Calculated properties

crystal	symmetry	functional	result
Al$_4$NiRhSc$_2$	No. 38	DFT (r2SCAN)	N_3d(E$_F$) of Sc in states/(eV·Sc atom) 0.92; N_3d(E$_F$) of Ni in states/(eV·Ni atom) 0.34; N_4d(E$_F$) of Rh in states/(eV·Rh atom) 0.32; N_3p(E$_F$) of Al in states/(eV·Al atom) 0.39
C$_{14}$H$_{10}$ClN$_3$O$_4$	No. 2	r2SCAN+rVV10	b-axis hole mass m$_h$,b 2.2 mₑ
Al$_8$Ni$_3$Zn$_2$	No. 65	DFT (r2SCAN)	lightness (L*) 78; CIELAB red-green coordinate a* -3; CIELAB yellow-blue coordinate b* -2; C* (CIELAB color) 3
LiSO3Br	C2/m	r2SCAN+rVV10	volume per atom 17.0 A^3/atom
Al$_4$Au$_4$Mg$_3$	No. 71	DFT (r2SCAN)	shear modulus 25.3 GPa; elastic modulus (E) 69.6 GPa; ν 0.38; density 7.93 g cm⁻³; bulk modulus of elasticity 95.1 GPa; A$_U$ 1.2
RbCeCo$_{2}$Cl$_{8}$	R$\bar{3}$, No. 148	r2SCAN+U+rVV10	volume per atom 27.3 A^3/atom
Br$_4$Fr$_4$Rb	No. 87	r2SCAN+rVV10	volume per atom 53.5 A^3/atom
C$_2$O$_6$RbSb	No. 15	r2SCAN with spin–orbit coupling	energy separation of the spin-split valence bands 0.00 meV; coefficient α of the SOC-induced valence-band spin splitting 0.00 eV Å; SOC-induced conduction-band spin splitting 0.00 meV; conduction-band spin-splitting coefficient α 0.00 eV Å